[r2SCAN+rVV10] In2Li5SbTe2S6 in P2: magnetic moment per atom = 0.00 μB per atom
[r2SCAN+rVV10] Be7O6S in R3: magnetic moment per atom = 0.00 μB per atom
[r2SCAN+rVV10] α-Pd3Nb: magnetic moment per atom = 0.00 μB per atom
[r²SCAN] AlZn2Ru16Li in C2/m: magnetic moment per atom = 0.00 μB per atom
[r²SCAN] HgMoB in Imma: magnetic moment per atom = 0.00 μB per atom
[r²SCAN] Mg24Sr5Ge18 in Cmmm: magnetic moment per atom = 0.00 μB per atom
[r²SCAN] Nb29Se6S4 in C2/m: magnetic moment per atom = 0.00 μB per atom
[r²SCAN] CrB2O6 in P-1: magnetic moment per atom = 0.00 μB per atom
[r²SCAN] V4Al2O9 in P321 (remark: the magnetic order is undecided): magnetic moment per atom = 0.00 μB per atom
[r²SCAN] InCdAu13Ni2Mg in P3: magnetic moment per atom = 0.00 μB per atom
[r²SCAN] Al5O8 in P63mc (remark: the magnetic order is undecided): magnetic moment per atom = 0.08 μB per atom
[r²SCAN] In2CaAs2 in P63/mmc: magnetic moment per atom = 0.00 μB per atom
[r²SCAN] AcN2 in C2/c: magnetic moment per atom = 0.00 μB per atom
[r2SCAN+rVV10] Bi3Sb2Cl15 in Cc: magnetic moment per atom = 0.00 μB per atom
[r2SCAN+rVV10] AlInMgP2Se in Pc: magnetic moment per atom = 0.00 μB per atom
[r2SCAN+rVV10] Ru6Sr2NaRbAs6 in P4mm: magnetic moment per atom = 0.00 μB per atom
[r2SCAN+U+rVV10] Al2Mn4Bi2PbCaO16 in Pm (remark: the magnetic order is undecided): magnetic moment per atom = 0.46 μB per atom
[r2SCANh] WNbO4 in Pbcn (remark: the magnetic order is undecided): magnetic moment per atom = 0.00 μB per atom
[r²SCAN] Hf2FeH2 in I4/mmm: magnetic moment per atom = 0.00 μB per atom
[r²SCAN] Ir3YB in Pc: magnetic moment per atom = 0.00 μB per atom
[r2SCAN+rVV10] Ca4Be3(SeO4)F12 in P1: magnetic moment per atom = 0.00 μB per atom
[HSEsol] Be2Cs3AsS2 in C2/m: magnetic moment per atom = 0.00 μB per atom
[r²SCAN] CsMgB3F12 in R-3: magnetic moment per atom = 0.00 μB per atom
[HSE06] Bi4Sr9Ba3I4Br8 in C2: magnetic moment per atom = 0.00 μB per atom